With r2SCAN+SOC, we obtain for the neutral Zr vacancy (V_Zr) (next to 2 C and 4 N) in Zr₂CN (P4/mmm, no. 123) (32-atom cell) a N(E) within ~0.4 eV of EF of 0.189 states/eV per atom. With PBEsol, we obtain for KNa₂CoF₆ (Fm-3m, no. 225) (remark: doubtful) a N(E) within ~0.4 eV of EF of 0.448 states/eV per atom and an electron spin polarization in an energy window around EF of -75.51 %. Calculations on F on the N site (F_N) (next to 6 Zr) in HfZr₂N₃ (P-3m1, no. 164) (8.33% F) with PBEsol (remark: doubtful: the average over energy may be far from the value at the Fermi level itself, and can even change the other way) yield a N(E) within ~0.4 eV of EF of 0.334 states/eV per atom. With PBEsol, we obtain for WCrO₆ (Pmma, no. 51) a N(E) within ~0.4 eV of EF of 0.160 states/eV per atom. Calculations on Ta3WC2 (P3m1) with TPSS yield a N(E) within ~0.4 eV of EF of 0.316 states/eV per atom. Calculations on YRu₂Si₂ (I4/mmm, no. 139) with r2SCAN yield a N(E) within ~0.4 eV of EF of 0.440 states/eV per atom. With PBEsol, we obtain for a neutral Zr interstitial (Zrᵢ) in cubic zirconium(IV) carbide (32-atom cell) a N(E) within ~0.4 eV of EF of 0.259 states/eV per atom. With PBEsol, we obtain for a neutral Ge antisite on the Si site (Ge_Si) (next to 2 C) in Si₄C₃Ge (Pmm2, no. 25) (32-atom cell) a N(E) within ~0.4 eV of EF of 0.102 states/eV per atom. Calculations on ordered Sn₀.₁₂₅Si₀.₃₇₅Ge₀.₅ (Cm, no. 8) with optB88-vdW yield a N(E) within ~0.4 eV of EF of 0.084 states/eV per atom. Calculations on RuIr₂NiSi₈ (Cmmm, no. 65) with r2SCAN+rVV10 yield a N(E) within ~0.4 eV of EF of 0.321 states/eV per atom. Calculations on ordered Sn₀.₃₇₅Ge₀.₆₂₅ (P-43m, no. 215) with r2SCAN yield a N(E) within ~0.4 eV of EF of 0.047 states/eV per atom. With LDA, we obtain for Zn on the Al site (Zn_Al) in nickel monoaluminide (R-3m, no. 166) (1 in 16) a N(E) within ~0.4 eV of EF of 0.504 states/eV per atom. Calculations on Pt on the Cu site (Pt_Cu) in WMoCuAl₅ (P4/mmm, no. 123) (1 in 4) with r2SCAN yield a N(E) within ~0.4 eV of EF of 0.220 states/eV per atom. Calculations on WV₆N₇ (R-3, no. 148) with r2SCAN+SOC yield a N(E) within ~0.4 eV of EF of 0.670 states/eV per atom. Calculations on PdPtTe₂ (Pm, no. 6) with r2SCAN yield a N(E) within ~0.4 eV of EF of 0.192 states/eV per atom. Calculations on ordered Hf₀.₆Ti₀.₄N (R-3m, no. 166) with PBEsol yield a N(E) within ~0.4 eV of EF of 0.374 states/eV per atom. Calculations on Ge on the Si site (Ge_Si) (next to 2 Si, 4 Ti and 3 Zr) in ordered Zr₀.₅Ti₀.₅Si (Pmn2₁, no. 31) (6.25% Ge) with LDA yield a N(E) within ~0.4 eV of EF of 0.351 states/eV per atom. Calculations on L1₂-ordered AgPt₃ with r2SCAN yield a N(E) within ~0.4 eV of EF of 0.820 states/eV per atom, a Hill shear modulus of 67.92 GPa, a modulus of elasticity (Hill average) of 185.0 GPa, a ΔH_mix from the Fm-3m end members Pt and Ag of 4.995 meV per atom, a ν_VRH of 0.362 and a longitudinal sound speed in the polycrystalline material of 4.134 km/s. With PBEsol, we obtain for ordered TiGe₀.₇₅Si₁.₂₅ (C2, no. 5) a N(E) within ~0.4 eV of EF of 0.363 states/eV per atom. Calculations on the neutral Cs vacancy (V_Cs) in caesium superoxide (I4/mmm, no. 139) (under -2% of biaxial strain in the (001) plane, 24-atom cell) with LDA yield a N(E) within ~0.4 eV of EF of 1.505 states/eV per atom. Calculations on Pb on the In site (Pb_In) in Li₂PdIn (F-43m, no. 216) (1 in 8) with PBEsol (remark: doubtful) yield a N(E) within ~0.4 eV of EF of 0.361 states/eV per atom. With PBEsol, we obtain for In on the Sn site (In_Sn) (site 2 of 2) in ordered Sn₀.₂Ge₀.₂Si₀.₆ (R3m, no. 160) (1 in 6) (remark: doubtful: it relaxed to a cell whose proportions differ from the given one's by over 8%) a N(E) within ~0.4 eV of EF of 0.089 states/eV per atom. With optB86b-vdW, we obtain for Zr on the Y site (Zr_Y) in C15 YIr₂ (25% Zr) (remark: doubtful: the average over energy may be far from the value at the Fermi level itself, and can even change the other way) a N(E) within ~0.4 eV of EF of 0.756 states/eV per atom. With PBE, we obtain for TaTi₇Si₈ (Pmmm, no. 47) a N(E) within ~0.4 eV of EF of 0.581 states/eV per atom.